| Formula | Symmetry | System | Method | Result | experiment |
|---|---|---|---|---|---|
| Sn3GeO8 | Immm | N-for-O substitution (site 3 of 3), 1 out of 16 | r2SCAN+D3(BJ) | largest spin moment on one atom 0.618 μB | - |
| 3R-CuRhO2 | - | (11-20) surface, slab thickness = 9.2 Å | PBE+rVV10L | ionization energy 4.6 eV | - |
| In2GaSe3 | - | free-standing 2D crystal | DFT-PBEsol | energy of mixing from GaSe and InSe as such sheets 1.981 meV/atom | - |
| WPt3 | I4/mmm | (100) surface, slab thickness = 5.9 Å | DFT (r2SCAN) | work function 5.3 eV | - |
| Ga2AlP2Sb | - | (11-20)-oriented film, slab thickness of about 8 Å, indexed in the ordered cell, Sb atoms nearest the surface replaced with As | HSE06@PBE | ionization energy 5.5 eV | - |
| VW2SiGe5 | Cm | - | DFT-PBEsol | formation energy -0.2 eV per atom | - |
| HfZrO4 | Cmmm | (100) surface, 13.7 Å film | AM05 | electron affinity 3.6 eV | - |
| Ba2NbTiO6 | P4/mmm | La substituting for Ba, 25% La | DFT-PBE | lattice constant a 4.072 Å; lattice constant c 8.121 Å; mean distance from the doped site to its 12 nearest neighbours 2.838 Å; change in volume per atom -0.935 % | - |
| SnGeSi8C10 | C222 | - | PET-OMat-S (machine-learned potential) | bulk modulus 191 GPa | - |
| MgCdZnO3 | P3m1 | - | DFT-PBE | lowest optical phonon at the zone centre (negative if imaginary) 98.87 cm⁻¹ | - |
| YScAlN3 | P3m1 | neutral Al vacancy, supercell size: 24 atoms | DFT-PBE | mean outward shift of the defect site's first shell of neighbours 0.143 Å; largest shift of a host atom 0.161 Å | - |
| SnO2 | P3221 | (0001) surface, 12.8 Å film | DFT (r2SCAN) | computed band gap 1.9 eV | SnO2 (P42/mnm): band gap = 3.5 eV (n-type electrode) |